DFT results

Sc3FeSn in Pm-3m by LAK (remark: doubtful: it includes the strain energy of another functional's geometry) => ΔEf 0.17 eV atom⁻¹